Computed values

When K4CaZn3F12 (Im-3m) is calculated with r²SCAN, the electrons per atom (filled shells, K 3p) is 6.0, the band centre from the valence band top (filled shells, K 3p) is -11.07 eV, the electrons per atom (filled shells, Zn 3d) is 10, the band centre from the valence band top (filled shells, Zn 3d) is -3.16 eV, the electrons per atom (filled shells, F 2p) is 5.8 and the band centre from the valence band top (filled shells, F 2p) is -2.64 eV. We ran r2SCAN+rVV10 on Na2(OH)F (P2_1/m) and found that its electrons per atom (filled shells, O 2p) is 5.2, its band centre from the valence band top (filled shells, O 2p) is -1.57 eV, its electrons per atom (filled shells, H 1s) is 0.3, its band centre from the valence band top (filled shells, H 1s) is -4.67 eV, its electrons per atom (filled shells, F 2p) is 5.8 and its band centre from the valence band top (filled shells, F 2p) is -2.65 eV. When CaBeAsF (P4/nmm) is calculated with r²SCAN, the electrons per atom (filled shells, As 4s) is 1.4, the band centre from the valence band top (filled shells, As 4s) is -10.55 eV, the electrons per atom (filled shells, As 4p) is 4.1, the band centre from the valence band top (filled shells, As 4p) is -2.69 eV, the electrons per atom (filled shells, F 2p) is 5.8 and the band centre from the valence band top (filled shells, F 2p) is -6.55 eV. We ran r²SCAN on MgC2 (P4_2/mnm) and found that its electrons per atom (filled shells, C 2p) is 3.3 and its band centre from the valence band top (filled shells, C 2p) is -2.10 eV. When C9H14ClN3O3 (P2_1) is calculated with r2SCAN+rVV10, the electrons per atom (filled shells, C 2p) is 2.5, the band centre from the valence band top (filled shells, C 2p) is -5.17 eV, the electrons per atom (filled shells, H 1s) is 0.6, the band centre from the valence band top (filled shells, H 1s) is -5.57 eV, the electrons per atom (filled shells, O 2p) is 4.6 and the band centre from the valence band top (filled shells, O 2p) is -3.39 eV. When Sc2ZrGa (P4/mmm) is calculated with r²SCAN, the electrons per atom (filled shells, Sc 3d) is 1.8, the band centre from the Fermi level (filled shells, Sc 3d) is -1.35 eV, the electrons per atom (filled shells, Zr 4d) is 3.2, the band centre from the Fermi level (filled shells, Zr 4d) is -1.49 eV, the electrons per atom (filled shells, Ga 4s) is 1.2 and the band centre from the Fermi level (filled shells, Ga 4s) is -6.62 eV. When V6F13 (P-1) is calculated with r2SCAN+U, the electrons per atom (filled shells, V 3d) is 3.3, the band centre from the valence band top (filled shells, V 3d) is -1.51 eV, the electrons per atom (filled shells, F 2p) is 5.7 and the band centre from the valence band top (filled shells, F 2p) is -6.67 eV. We ran r²SCAN on MgRuIrSi (F-43m) and found that its electrons per atom (filled shells, Ru 4d) is 7.8, its band centre from the Fermi level (filled shells, Ru 4d) is -2.13 eV, its electrons per atom (filled shells, Ir 5d) is 8.3, its band centre from the Fermi level (filled shells, Ir 5d) is -2.98 eV, its electrons per atom (filled shells, Si 3p) is 2.9 and its band centre from the Fermi level (filled shells, Si 3p) is -4.61 eV. We ran r²SCAN on La2HgC2 (C2/c) and found that its electrons per atom (filled shells, La 5d) is 2.1, its band centre from the Fermi level (filled shells, La 5d) is -2.52 eV, its electrons per atom (filled shells, La 4f) is 0.2, its band centre from the Fermi level (filled shells, La 4f) is -2.23 eV, its electrons per atom (filled shells, Hg 5d) is 9.9 and its band centre from the Fermi level (filled shells, Hg 5d) is -7.64 eV. When FeIn2Te3Se (P1) is calculated with r2SCAN+rVV10, the electrons per atom (filled shells, Fe 3d) is 6.4, the band centre from the valence band top (filled shells, Fe 3d) is -3.11 eV, the electrons per atom (filled shells, In 5s) is 1.1, the band centre from the valence band top (filled shells, In 5s) is -6.29 eV, the electrons per atom (filled shells, In 5p) is 1.7 and the electrons per atom (filled shells, Te 5s) is 1.7. We ran r²SCAN on Zr3Ru4Sb (R-3m) and found that its electrons per atom (filled shells, Sb 5p) is 3.3 and its band centre from the Fermi level (filled shells, Sb 5p) is -5.28 eV. We ran r²SCAN on La2Ag5Zn3 (Ibam) and found that its electrons per atom (filled shells, Zn 3d) is 10 and its band centre from the Fermi level (filled shells, Zn 3d) is -7.50 eV. We ran r²SCAN on ScMgIr4 (F-43m) and found that its electrons per atom (filled shells, Sc 3d) is 1.8, its band centre from the Fermi level (filled shells, Sc 3d) is -2.62 eV, its electrons per atom (filled shells, Ir 5d) is 8.0 and its band centre from the Fermi level (filled shells, Ir 5d) is -3.26 eV. We ran r²SCAN on Sc2Ni3B6 (Cmmm) and found that its electrons per atom (filled shells, Sc 3d) is 1.8, its band centre from the Fermi level (filled shells, Sc 3d) is -3.16 eV, its electrons per atom (filled shells, Ni 3d) is 8.7, its band centre from the Fermi level (filled shells, Ni 3d) is -2.79 eV, its electrons per atom (filled shells, B 2p) is 2.7 and its band centre from the Fermi level (filled shells, B 2p) is -4.59 eV. When Y6GeAs3S2 (C2/m) is calculated with r²SCAN, the electrons per atom (filled shells, Y 4d) is 2.0, the electrons per atom (filled shells, Ge 4s) is 1.4, the band centre from the Fermi level (filled shells, Ge 4s) is -8.16 eV, the electrons per atom (filled shells, Ge 4p) is 3.2, the band centre from the Fermi level (filled shells, Ge 4p) is -1.65 eV and the electrons per atom (filled shells, As 4s) is 1.5. When C14H13CuN2O6P (P-1) is calculated with r2SCAN+rVV10, the electrons per atom (filled shells, N 2p) is 3.6, the band centre from the valence band top (filled shells, N 2p) is -5.27 eV, the electrons per atom (filled shells, H 1s) is 0.6, the band centre from the valence band top (filled shells, H 1s) is -6.15 eV, the electrons per atom (filled shells, Cu 3d) is 9.2 and the band centre from the valence band top (filled shells, Cu 3d) is -1.98 eV. When KAg3TiS4 (P-43m) is calculated with r2SCAN+rVV10, the electrons per atom (filled shells, S 3p) is 4.9 and the band centre from the valence band top (filled shells, S 3p) is -3.02 eV. We ran r²SCAN on AcNiGa2 (Cmmm) and found that its electrons per atom (filled shells, Ac 6d) is 2.2, its band centre from the Fermi level (filled shells, Ac 6d) is -2.58 eV, its electrons per atom (filled shells, Ac 5f) is 0.4, its band centre from the Fermi level (filled shells, Ac 5f) is -2.65 eV, its electrons per atom (filled shells, Ni 3d) is 8.8 and its band centre from the Fermi level (filled shells, Ni 3d) is -1.89 eV. We ran r²SCAN on Cr2GeS4 (Fd-3m) and found that its electrons per atom (filled shells, Cr 3d) is 4.7, its band centre from the Fermi level (filled shells, Cr 3d) is -3.23 eV, its electrons per atom (filled shells, Ge 4s) is 1.8, its band centre from the Fermi level (filled shells, Ge 4s) is -8.05 eV, its electrons per atom (filled shells, Ge 4p) is 1.9 and its electrons per atom (filled shells, S 3p) is 4.6. We ran r²SCAN on LaRhZn2 (Pmmn) and found that its electrons per atom (filled shells, La 5d) is 2.5, its band centre from the Fermi level (filled shells, La 5d) is -2.21 eV, its electrons per atom (filled shells, La 4f) is 0.2, its band centre from the Fermi level (filled shells, La 4f) is -1.73 eV, its electrons per atom (filled shells, Rh 4d) is 8.6 and its band centre from the Fermi level (filled shells, Rh 4d) is -2.49 eV. When C46H26Cl6 (P-1) is calculated with r2SCAN+rVV10, the electrons per atom (filled shells, C 2p) is 3.0, the electrons per atom (filled shells, H 1s) is 0.7, the band centre from the valence band top (filled shells, H 1s) is -6.95 eV, the electrons per atom (filled shells, Cl 3p) is 5.1 and the band centre from the valence band top (filled shells, Cl 3p) is -4.72 eV. We ran r²SCAN on Y2ThRu3 (P-3m1) and found that its electrons per atom (filled shells, Ru 4d) is 7.4 and its band centre from the Fermi level (filled shells, Ru 4d) is -1.83 eV. When In15GaSn4 (P4/mmm) is calculated with r²SCAN, the electrons per atom (filled shells, In 5s) is 1.3, the band centre from the Fermi level (filled shells, In 5s) is -4.45 eV, the electrons per atom (filled shells, In 5p) is 1.7, the band centre from the Fermi level (filled shells, In 5p) is -3.83 eV, the electrons per atom (filled shells, Ga 4s) is 1.4 and the band centre from the Fermi level (filled shells, Ga 4s) is -4.89 eV. When NaCe2(PO4)3 (Cc) is calculated with r²SCAN, the electrons per atom (filled shells, O 2p) is 4.9 and the band centre from the valence band top (filled shells, O 2p) is -2.59 eV.